Simulation summary

Task: estimate the DD-r²SCAN + one-dimensional multiphonon theory with HSE06 coupling result for the (V_C + V_Si) complex in 4H-silicon carbide [P6_3mc] (C_h–Si_k site pair, total magnetization 0 μ_B (q = -2) and 1 μ_B (q = -3)) (remark: such values missed their lab check badly, and real capture can be far faster).
Answer: direct NMP electron capture cross section, 300 K, charge state -2 3.9e-18 cm²

Q: What does r²SCAN + one-dimensional multiphonon theory with HSE06 coupling give for Co_Ga in IGZO (InGaZnO4) [P2/m] (ordered cation arrangement, net magnetization 4 μB (q = 0), 3 μB (q = -1)) (remark: from an extrapolated curve; other routes probably dominate; such values missed their lab check badly, and real capture can be far faster)?
A: The hole-capture cross section of the -1 charge state at 300 K, direct multiphonon process is 1.8e-16 cm².

Task: estimate the DD-r²SCAN + one-dimensional multiphonon theory with HSE06 coupling result for Re_Hf in monoclinic hafnium dioxide (spin magnetic moments of 1 and 0 μB in charge states -4 and -5, respectively) (remark: an unsure charge correction; the repulsion is overstated; such values missed their lab check badly, and real capture can be far faster).
Answer: direct NMP electron capture cross section, 300 K, charge state -4 1.3e-21 cm²

Task: estimate the DD-r²SCAN + one-dimensional multiphonon theory with HSE06 coupling result for O_i in β-silicon nitride (spin magnetic moments of 1 and 0 μB in charge states -1 and -2, respectively) (remark: one charge is never the lowest (negative U); the carrier changes its orbital on the way; one vibration describes it poorly; from an extrapolated curve; near or past the s-wave limit, so it only shows fast capture; such values missed their lab check badly, and real capture can be far faster).
Answer: hole-capture cross section of the -2 charge state at 300 K, direct multiphonon process 4.5e-14 cm²

Task: estimate the DD-r²SCAN + one-dimensional multiphonon theory with HSE06 coupling result for the (Sc_Ga + V_N) complex in wurtzite gallium(III) nitride (spin magnetic moments of 1 and 0 μB in charge states +2 and +1, respectively) (remark: such values missed their lab check badly, and real capture can be far faster).
Answer: hole-capture cross section of the +1 charge state at 300 K, direct multiphonon process 7.3e-17 cm²